Calculated properties

compound & case & method & remark & result \\
\hline
bare Cu(111) & reaction [C6H4N3]* + Hf(NMe2)4 → NMe2* + [C6H4N3]Hf(NMe2)3* (Hf(NMe2)4 = tetrakis(dimethylamido)hafnium) at a full inhibitor layer of benzotriazole (bound by benzotriazole → C6H4N3* + ½ H2; 4.7 per nm²), less one molecule per cell,, 1.48 nm² cell & r2SCAN+rVV10 & an unconfirmed saddle & reacting Hf-N distance at the transition state (shorter of two) 2.46 Å; reacting Hf-N distance at the transition state (longer of two) 3.18 Å; reacting N-Cu distance at the transition state (shorter of two) 1.97 Å; reacting N-Cu distance at the transition state (longer of two) 2.78 Å \\
W (110), bare & reaction Hf(NMe2)4 → Hf(NMe2)3* + NMe2* (Hf(NMe2)4 = tetrakis(dimethylamido)hafnium) at a full inhibitor layer of 1,3-dimethylimidazol-2-ylidene (bound by IMe → C5H7N2* + ½ H2; 3.4 per nm²), less one molecule per cell,, 1.48 nm² supercell & r2SCAN+rVV10 & - & reacting Hf-N distance at the transition state 2.75 Å; reacting N-W distance at the transition state 2.71 Å \\
amorphous Si₃N₄ with 4.3 NH₂ and 4.3 NH per 100 Å² of surface & reaction [C4H11N]* + HfCl4 → [C4H11N]·HfCl4* at a full inhibitor layer of butylamine (bound by BuNH2 → C4H11N*; 1.7 per nm²), 1.16 nm² supercell & r2SCAN+rVV10 & an unconfirmed saddle; one patch of a glass that a learned potential made; the reference layer relaxed to a lower form; the slab has a lower form & reacting Hf-N distance at the transition state 2.87 Å; reacting N-Si distance at the transition state 2.67 Å \\
amorphous SiO₂ with 4.1 OH/nm² & reaction [C2H2N3]* + Hf(NMe2)4 → NMe2* + [C2H2N3]Hf(NMe2)3 (Hf(NMe2)4 = tetrakis(dimethylamido)hafnium) at a full inhibitor layer of 1,2,4-triazole (bound by triazole + OH* → C2H2N3* + H2O; 3.4 per nm²), less one molecule per cell,, 1.45 nm² supercell & r2SCAN+rVV10 & one patch of a glass that a learned potential made; the slab has a lower form & reacting Hf-N distance at the transition state (shorter of two) 2.77 Å; reacting Hf-N distance at the transition state (longer of two) 3.09 Å; reacting N-Si distance at the transition state (shorter of two) 1.80 Å; reacting N-Si distance at the transition state (longer of two) 2.67 Å \\